First-principles data

Q: What does PBE give for carbon(111) surface in Fd-3m, No. 227 (10.3 Å thick hydrogen-passivated film)?
A: The distance between the film's outermost nuclei other than H is 8.721 Å and the shortest distance between two atoms other than H is 1.537 Å.

Q: What does LDA give for α-tin(110) surface (9.5 Å thick hydrogen-passivated film)?
A: The distance between the film's outermost nuclei other than H is 6.751 Å and the shortest distance between two atoms other than H is 2.778 Å.

Q: What does LDA give for ordered Sn0.5Ge0.5(11-20) surface in R-3m, No. 166 (8.5 Å thick hydrogen-passivated film)?
A: The distance between the film's outermost nuclei other than H is 6.729 Å and the shortest distance between two atoms other than H is 2.451 Å.

Task: estimate the PBE result for R8 silicon(11-20) surface in R-3, No. 148 (11.8 Å thick hydrogen-passivated film).
Answer: distance between the film's outermost nuclei other than H 11.45 Å and shortest distance between two atoms other than H 2.321 Å

Q: What does PBE give for ordered Si0.5Ge0.5(11-20) surface in P3m1, No. 156 (6.0 Å thick hydrogen-passivated film)?
A: The distance between the film's outermost nuclei other than H is 4.025 Å and the shortest distance between two atoms other than H is 2.365 Å.

Task: estimate the r2SCAN result for 4H-silicon carbide(10-10) surface (8.0 Å thick hydrogen-passivated film).
Answer: distance between the film's outermost nuclei other than H 7.074 Å and shortest distance between two atoms other than H 1.871 Å

Q: What does PBE give for the (010) surface of Si3Ge in Imm2 (19.3 Å film, hydrogen-capped)?
A: The distance between the film's outermost nuclei other than H is 16.85 Å and the shortest distance between two atoms other than H is 2.355 Å.

Task: estimate the r2SCAN result for zinc-blende tin carbide(110) surface (8.9 Å thick hydrogen-passivated film).
Answer: distance between the film's outermost nuclei other than H 7.128 Å and shortest distance between two atoms other than H 2.164 Å

Task: estimate the LDA result for germanium(111) surface (13.0 Å thick hydrogen-passivated film).
Answer: distance between the film's outermost nuclei other than H 10.46 Å and shortest distance between two atoms other than H 2.426 Å

Q: What does PBE give for zinc-blende Si0.5Sn0.5(110) surface (8.6 Å thick hydrogen-passivated film)?
A: The distance between the film's outermost nuclei other than H is 6.368 Å and the shortest distance between two atoms other than H is 2.604 Å.